Compound	System	Functional	Remark	log10 of the net rate per site in s⁻¹ at 150 °C, ignoring competing reactions	log10 of the net rate per site in s⁻¹ at 250 °C, ignoring competing reactions	log10 of the net rate per site in s⁻¹ at 350 °C, ignoring competing reactions
a-SiO2 with a surface OH coverage of 4.1 per nm²	reaction O-H* + Hf(NMe2)4 → O-Hf(NMe2)3* + HNMe2 (Hf(NMe2)4 = tetrakis(dimethylamido)hafnium) at a full inhibitor layer of benzotriazole (bound by benzotriazole + OH* → C6H4N3* + H2O; 2.1 per nm²), less one molecule per cell,, 1.45 nm² supercell, gas pressure 10 Pa	transition-state theory on ωB97M-V//r²SCAN+rVV10	not checked against measurements; one patch of a glass that a learned potential made; the reference layer relaxed to a lower form; the slab has a lower form; with estimated vibrations	3.7	2.5	1.5
a-Si3N4 surface bearing 4.3 NH2 groups and 4.3 NH groups per nm²	reaction Ru(dmbd)(CO)3 → Ru(dmbd)(CO)2* + CO (Ru(dmbd)(CO)3 = tricarbonyl(2,3-dimethylbutadiene)ruthenium) at a full inhibitor layer of acetic acid (bound by AcOH + NH2* → C2H3O2* + NH3; 4.3 per nm²), less one molecule per cell,, 1.16 nm² supercell, gas pressure 10 Pa	transition-state theory on ωB97M-V//r²SCAN+rVV10	not checked against measurements; an unconfirmed saddle; its edge-sharing tetrahedra may be unusually reactive; one patch of a glass that a learned potential made; the separated products may be too high; the slab has a lower form; with estimated vibrations	-13.7	-11.1	-9.4